Relaxed structures from a DFT study of the aqueous oxidation of the Si-Si bond of SiH(OH)-Si on an edge of a ten-atom cage cut from silicon and capped with H, as on a (100) face (a cluster model of silicon) by H2SO5; 3 further explicit waters, its parts already together

They can include metastable forms and fragments. Learned potentials proposed many of the starting structures.

The reactants' complex (24 H, 9 O, 1 S and 10 Si atoms, singlet), relaxed in B3LYP-D4 in a continuum of water:
44
pbc="F F F"
O 1.203 0.097 1.523
Si 1.535 0.652 -0.019
Si 0.922 2.908 -0.275
Si -1.414 3.141 -0.22
Si -2.383 1.862 -1.934
Si -1.575 2.633 -3.999
Si 0.758 2.387 -4.077
Si 1.708 3.667 -2.355
Si 1.328 0.131 -3.769
Si 0.519 -0.642 -1.7
Si -1.817 -0.407 -1.731
O -0.766 -2.684 1.355
O -2.083 -2.425 1.869
S -2.061 -1.119 2.893
O -1.301 -1.535 4.069
O -3.477 -0.964 3.119
O -1.422 -0.04 2.156
O 0.17 -4.824 2.77
O 0.973 -2.837 4.28
O 2.694 -1.569 2.991
H 0.255 0.028 1.796
H 3.012 0.525 -0.139
H 1.536 3.716 0.819
H -1.77 4.573 -0.423
H -1.948 2.727 1.106
H -3.867 2.013 -1.894
H -2.202 1.858 -5.106
H -1.933 4.067 -4.186
H 1.274 2.858 -5.396
H 3.193 3.562 -2.401
H 1.346 5.101 -2.534
H 2.809 -0.023 -3.828
H 0.743 -0.687 -4.868
H 0.89 -2.077 -1.531
H -2.348 -1.135 -2.919
H -2.443 -0.997 -0.522
H -0.498 -3.501 1.854
H 0.818 -5.376 2.302
H 0.135 -2.289 4.224
H -0.457 -5.442 3.181
H 0.764 -3.674 3.76
H 1.724 -2.304 3.754
H 3.272 -1.042 3.565
H 2.184 -0.914 2.44

The products' complex (24 H, 9 O, 1 S and 10 Si atoms, singlet), relaxed in B3LYP-D4 in a continuum of water:
44
pbc="F F F"
O -1.109 0.847 1.501
Si -0.978 -0.803 1.291
Si 1.267 -1.338 1.652
Si 1.638 -3.617 1.221
Si 1.55 -4.132 -1.069
Si 3.066 -2.754 -2.217
Si 2.442 -0.501 -1.972
Si 2.622 0.03 0.308
Si 0.312 -0.278 -2.938
Si -1.279 -1.6 -1.822
Si -0.608 -3.85 -1.955
O -1.436 -1.188 -0.228
O -0.198 2.446 -0.489
S -1.264 3.539 -0.949
O -1.179 4.634 0.038
O -0.813 3.942 -2.262
O -2.57 2.881 -0.917
O -1.785 4.135 2.508
O 0.131 2.63 3.216
O -3.395 2.238 1.676
H -0.537 1.885 0.267
H -1.932 -1.454 2.222
H 1.567 -1.06 3.087
H 2.989 -3.981 1.732
H 0.636 -4.427 1.968
H 1.955 -5.56 -1.234
H 3.085 -3.12 -3.66
H 4.436 -2.965 -1.672
H 3.404 0.356 -2.725
H 2.304 1.458 0.569
H 4.043 -0.196 0.697
H 0.411 -0.856 -4.31
H -0.106 1.14 -3.069
H -2.616 -1.421 -2.451
H -1.574 -4.722 -1.23
H -0.594 -4.26 -3.388
H -4.296 1.972 1.918
H 0.983 2.942 2.871
H -1.539 4.41 1.559
H -2.526 3.466 2.374
H -0.124 1.872 2.643
H -2.013 1.226 1.67
H -3.399 2.454 0.716
H -0.971 3.58 2.852

An intermediate (24 H, 9 O, 1 S and 10 Si atoms, singlet), relaxed in B3LYP-D4 in a continuum of water:
44
pbc="F F F"
O 0.499 1.655 1.771
Si -0.381 0.378 1
Si 0.904 -1.377 2.166
Si 0.237 -3.57 1.665
Si 0.686 -4.003 -0.592
Si 2.978 -3.755 -1.038
Si 3.709 -1.626 -0.368
Si 3.237 -1.34 1.908
Si 2.504 0.01 -1.537
Si 0.184 -0.208 -1.241
Si -0.482 -2.386 -1.817
O -1.337 1.711 0.06
O -2.05 2.676 0.947
S -2.246 4.11 0.208
O -0.918 4.612 -0.145
O -3.05 3.877 -0.99
O -2.917 4.852 1.252
O -3.571 0.392 -0.754
O 1.355 3.591 0.506
O -5.083 2.256 -1.108
H 1.123 1.4 2.468
H -1.643 -0.049 1.672
H 0.663 -1.221 3.643
H 0.927 -4.571 2.529
H -1.229 -3.74 1.891
H 0.24 -5.371 -0.99
H 3.229 -3.951 -2.494
H 3.753 -4.798 -0.308
H 5.167 -1.485 -0.659
H 3.788 -0.024 2.346
H 3.937 -2.388 2.707
H 2.805 -0.078 -2.995
H 2.93 1.368 -1.086
H -0.439 0.673 -2.276
H -1.949 -2.532 -1.59
H -0.243 -2.575 -3.277
H -4.414 3.005 -1.035
H 0.496 4.032 0.196
H -3.408 -0.1 -1.575
H -2.713 0.848 -0.518
H 1.032 2.732 1.056
H 1.838 3.283 -0.284
H -4.442 1.34 -0.951
H -5.705 2.346 -0.364

An intermediate (24 H, 9 O, 1 S and 10 Si atoms, singlet), relaxed in B3LYP-D4 in a continuum of water:
44
pbc="F F F"
O 1.042 -0.133 -2.297
Si 0.498 0.998 -0.743
Si 1.655 -0.435 0.73
Si 1.657 -2.606 -0.17
Si -0.553 -3.308 -0.547
Si -1.637 -3.402 1.537
Si -1.666 -1.254 2.493
Si 0.583 -0.656 2.81
Si -2.901 0.069 0.997
Si -1.739 0.322 -1.027
Si -1.748 -1.843 -1.943
O 0.181 2.407 0.511
O -0.48 1.978 1.731
S -1.143 3.274 2.547
O -1.769 2.56 3.635
O -0.002 4.098 2.952
O -2.028 3.936 1.614
O 3.67 -0.207 -2.579
O 2.103 3.582 1.487
O -0.091 0.65 -4.556
H 0.629 0.153 -3.165
H 1.136 2.134 -1.454
H 3.056 0.036 0.935
H 2.462 -2.693 -1.419
H 2.273 -3.54 0.815
H -0.543 -4.671 -1.157
H -0.923 -4.361 2.427
H -3.029 -3.903 1.358
H -2.368 -1.316 3.809
H 0.764 0.514 3.705
H 1.223 -1.82 3.496
H -4.135 -0.71 0.677
H -3.351 1.353 1.582
H -2.475 1.262 -1.922
H -3.157 -2.328 -2.009
H -1.208 -1.881 -3.329
H 2.033 -0.166 -2.452
H 3.99 0.05 -3.458
H 3.976 -1.121 -2.461
H -0.866 0.095 -4.741
H 2.453 4.291 0.916
H 1.54 4.009 2.193
H -0.447 1.55 -4.475
H 1.335 3.033 0.945

The products' complex (24 H, 9 O, 1 S and 10 Si atoms, singlet), relaxed in B3LYP-D4 in a continuum of water:
44
pbc="F F F"
O 1.344 0.203 -1.89
Si 0.871 1.102 -0.326
Si 1.747 -0.572 1.067
Si 1.653 -2.689 0.06
Si -0.579 -3.348 -0.24
Si -1.642 -3.407 1.856
Si -1.592 -1.281 2.856
Si 0.658 -0.682 3.137
Si -2.848 0.175 1.511
Si -2.105 0.246 -0.721
Si -1.799 -1.903 -1.631
O -0.709 1.15 -0.823
O 0.238 2.027 1.342
S 0.749 3.247 2.051
O 0.602 4.415 1.002
O -0.103 3.535 3.184
O 2.165 3.167 2.333
O 3.865 -0.307 -2.263
O -1.41 3.918 -0.528
O 0.075 0.851 -4.062
H 2.321 0.014 -2.078
H 1.641 2.309 -0.665
H 3.177 -0.198 1.282
H 2.383 -2.709 -1.236
H 2.302 -3.684 0.959
H -0.609 -4.712 -0.845
H -0.953 -4.393 2.736
H -3.053 -3.856 1.686
H -2.244 -1.364 4.196
H 0.8 0.578 3.911
H 1.293 -1.771 3.935
H -4.243 -0.352 1.482
H -2.89 1.55 2.079
H -3.105 0.977 -1.545
H -3.163 -2.483 -1.798
H -1.179 -1.795 -2.981
H 0.88 0.461 -2.754
H 4.239 0.048 -3.086
H 3.999 -1.268 -2.319
H -0.539 0.131 -4.282
H -0.223 4.288 0.405
H -1.414 4.445 -1.343
H 0.645 0.94 -4.843
H -1.246 2.996 -0.811

The reactants' complex (24 H, 9 O, 1 S and 10 Si atoms, singlet), relaxed in B3LYP-D4 in a continuum of water:
44
pbc="F F F"
O 1.624 -0.087 -2.165
Si 0.78 0.581 -0.778
Si 1.549 -0.765 0.981
Si 1.509 -2.95 0.112
Si -0.68 -3.504 -0.54
Si -2.09 -3.388 1.336
Si -2.055 -1.213 2.225
Si 0.153 -0.746 2.864
Si -2.857 0.256 0.582
Si -1.469 0.174 -1.307
Si -1.504 -2.016 -2.16
O -0.356 2.208 1.423
O 0.919 2.762 1.793
S 0.754 3.934 2.981
O -0.051 4.984 2.373
O 0.116 3.288 4.111
O 2.157 4.258 3.154
O 0.89 0.302 -4.535
O -1.131 4.189 -0.154
O 4.074 -0.646 -2.107
H 1.314 0.091 -3.146
H 1.201 1.996 -0.767
H 2.944 -0.379 1.337
H 2.44 -3.07 -1.043
H 1.956 -3.91 1.16
H -0.696 -4.891 -1.092
H -1.637 -4.36 2.369
H -3.478 -3.754 0.937
H -2.945 -1.154 3.421
H 0.266 0.509 3.641
H 0.611 -1.864 3.74
H -4.212 -0.196 0.159
H -2.985 1.645 1.095
H -1.921 1.143 -2.345
H -2.904 -2.395 -2.498
H -0.696 -2.092 -3.408
H 2.644 -0.309 -2.137
H 0.138 -0.278 -4.746
H 0.563 1.206 -4.68
H 4.575 -0.023 -1.555
H -0.914 4.84 0.541
H -2.094 4.242 -0.257
H 4.201 -1.515 -1.688
H -0.705 2.894 0.774
